[PBEsol] Co4Pt [I4/m]: V/N = 11 Å³ per atom
[r2SCAN] CsAg5Bi2 [P3m1]: V/N = 29 Å³ per atom
[r2SCAN] InAl4PSb4 [R3m]: V/N = 29 Å³ per atom
[r2SCAN+D3(BJ)-ATM] Pd3Pt3Ag2 [C2/m]: V/N = 15 Å³ per atom